Simulation summary

| Crystal | Space group | lab value | Functional | Remark | Result |
|---|---|---|---|---|---|
| CeNa3Sb3Se8 | #166 | - | r2SCAN+rVV10 | - | magnitude of C_Q(Sb) 26.6 MHz; highest nuclear quadrupole resonance frequency of antimony 7.73 MHz |
| SrLaAu4 | Immm | - | r2SCAN meta-GGA | - | Drude plasma energy ħΩ_p 4.27 eV; root-mean-square Fermi velocity 5.06 ×10⁵ m/s; resistivity–mean free path product (ρλ) 16.2 ×10⁻¹⁶ Ω m²; lowest free-carrier plasma energy 3.68 eV; maximum plasma energy ħω_p 4.72 eV; resistivity scaling figure of merit ρλ for the best axis 13.6 ×10⁻¹⁶ Ω m² |
| Hf4PS5 | #12 | - | r2SCAN meta-GGA | - | average volume of hafnium atoms by Bader partitioning 12.7 Å^3; average volume of phosphorus atoms by Bader partitioning 21.9 Å^3; average volume of sulfur atoms by Bader partitioning 26.4 Å^3 |
| PdTeSe | #156 | - | r2SCAN+rVV10 | - | ε_2^inter(0.5 eV) 77; ε_2^inter(0.75 eV) 55; ε_2^inter(1 eV) 48; ε_2^inter(1.25 eV) 46; ε_2^inter(1.5 eV) 43; ε_2^inter(2 eV) 25 |
| RuIn2 | P4/mmm | - | r2SCAN meta-GGA | - | C_abs/V of a small sphere in water (400–700 nm) 21 μm²/μm³; C_abs/V of a small sphere in water (700–1350 nm) 13 μm²/μm³ |
| V6CrRh | Cmmm | - | r2SCAN meta-GGA | - | Drude plasma energy ħΩ_p 4.02 eV; root-mean-square Fermi velocity 3.45 ×10⁵ m/s; resistivity–mean free path product (ρλ) 11.6 ×10⁻¹⁶ Ω m²; lowest free-carrier plasma energy 3.85 eV; maximum plasma energy ħω_p 4.15 eV; resistivity scaling figure of merit ρλ for the best axis 10.9 ×10⁻¹⁶ Ω m² |
| NbKBr6 | #15 | - | r2SCAN with spin–orbit coupling | - | band gap E_g including spin-orbit coupling (r2SCAN) 1.57 eV |
| Cu3MnCa2Ge4 | #115 | - | r2SCAN meta-GGA | - | local magnetic moment on Mn 3.59 Bohr magnetons |
| AuCuBaGe2 | #119 | - | r2SCAN meta-GGA | - | ΔE_f -0.4 eV per atom |
| C7H5BF2O3 | #14 | - | r2SCAN+rVV10 | - | formation energy relative to the convex hull 339 meV/atom; cohesion energy 5.28 eV per atom; crystal density 1.76 g/cm³ |
| MoSrON2 | #26 | - | r2SCAN meta-GGA | - | electric field gradient V_zz at Sr -6.39 ×10²¹ V/m²; Sr quadrupolar asymmetry parameter η_Q 0.71; magnitude of C_Q(Sr) 47.1 MHz; highest nuclear quadrupole resonance frequency of strontium 7.52 MHz; electric field gradient V_zz at Mo -17.0 ×10²¹ V/m²; Mo quadrupolar asymmetry parameter η_Q 0.33 |
| lithium aluminum hexahydride | #14 | Li3AlH6 (R-3): density = 1.02 g/cm³ | r2SCAN meta-GGA | - | formation energy relative to the convex hull 11 meV/atom; cohesion energy 2.56 eV per atom; crystal density 1.09 g/cm³ |
| Y4PtAsS2 | P2/m | - | r2SCAN meta-GGA | - | bare conduction-electron plasma energy E_p 2.63 eV; minimum principal-axis bare plasma energy ħω_p,min 2.20 eV; lowest-energy plasmon 12.95 eV; total solar absorptance of an opaque surface 59 %; T_lum (film thickness 10 nm) 51 %; bandwidth of hyperbolic dispersion 0.00 eV |
| Ni2Ca2Si | #15 | - | r2SCAN meta-GGA | - | Drude plasma energy ħΩ_p 3.38 eV; root-mean-square Fermi velocity 3.95 ×10⁵ m/s; resistivity–mean free path product (ρλ) 18.6 ×10⁻¹⁶ Ω m²; lowest free-carrier plasma energy 1.67 eV; maximum plasma energy ħω_p 5.35 eV; resistivity scaling figure of merit ρλ for the best axis 7.98 ×10⁻¹⁶ Ω m² |
| C4H14CdCl4N2 | P21/c | - | r2SCAN+rVV10 | - | occupation n_2p per N atom 3.9; VBM-referenced center of mass of the occupied N 2p partial DOS -7.20 eV; occupation n_1s per H atom 0.6; VBM-referenced center of mass of the occupied H 1s partial DOS -5.26 eV; occupation n_4d per Cd atom 10; VBM-referenced center of mass of the occupied Cd 4d partial DOS -6.47 eV |
| KRhSeS | R3m | - | HSE06 hybrid DFT | - | computed bandgap energy 2.0 eV |
| Co2CuF6 | #136 | - | r2SCAN+U | elastically unstable | crystal density 4.76 g/cm³ |
| Al4Na3KSi4O16 | #173 | - | r2SCAN meta-GGA | - | electron density-of-states effective mass 0.49 mₑ; effective density of states for electrons at room temperature 8.6e+18 per cm³; energy separation to the next conduction band 1.75 eV; effective hole mass 9.6 mₑ; effective hole mass for density of states calculations 16 mₑ; valence-band effective DOS at room temperature 1.6e+21 per cm³ |
| Zn5Ag2Ir | #139 | - | r2SCAN meta-GGA | - | modulus of rigidity 47.7 GPa; Young modulus 128 GPa; Poisson ratio 0.34; crystal density 10.5 g/cm³; bulk modulus (K) 130 GPa; A_U 1.4 |
| InCu2Te2S | #9 | - | r2SCAN+rVV10 | - | centroid of the occupied Te 5s PDOS (E_F = 0) -11.36 eV; occupation n_5p per Te atom 4.5; centroid of the occupied Te 5p PDOS (E_F = 0) -2.87 eV; occupation n_3p per S atom 4.8; centroid of the occupied S 3p PDOS (E_F = 0) -3.84 eV |
| Hg3LiCs2F12 | #148 | - | r2SCAN meta-GGA | - | computed bandgap energy 1.0 eV |
| LiGd2MoO6 | C2/m | - | r2SCAN+U | - | effective mass of holes in the b direction 2.1 mₑ |
| Pd7BiP2 | I4/mmm | - | r2SCAN meta-GGA | - | ΔE_f -0.4 eV per atom |
| TmRuF7 | P21/m | - | r2SCAN meta-GGA | - | electron density-of-states effective mass 22 mₑ; effective density of states for electrons at room temperature 2.5e+21 per cm³; separation between the lowest conduction band and the next one of the same spin 0.00 eV; effective hole mass 6.8 mₑ; effective hole mass for density of states calculations 8.1 mₑ; valence-band effective DOS at room temperature 5.8e+20 per cm³ |